Calculated properties

According to HSE12s, Ge₃Si₅ [No. 160] (ε_[0001] = +1.6%, uniaxial) has a calculated electronic band gap of 0.89 eV.